DFT results

amorphous phase of InGaZnO4 (270 K/ps quench), O atom (neighbours In at 2.10 Å (which has 4 O), In at 2.15 Å (5 O), In at 2.18 Å (5 O), Zn at 2.38 Å (5 O); 2.52 Å from the defect) at interstitial H (charge 0; as H on metal; nearest metals Zn at 1.8 Å, In at 2.1 Å, In at 2.7 Å, Ga at 3.2 Å and In at 3.5 Å) | HSE06 on r²SCAN geometries (remark: a learned potential made the glass; the structure isn't a minimum in HSE06; this form is never the stable one in HSE06) | isotropic ¹⁷O hyperfine coupling: -17.3 MHz | principal ¹⁷O hyperfine value (smallest in size): 6.3 MHz | principal ¹⁷O hyperfine value (middle in size): 6.7 MHz | principal ¹⁷O hyperfine value (largest in size): -64.8 MHz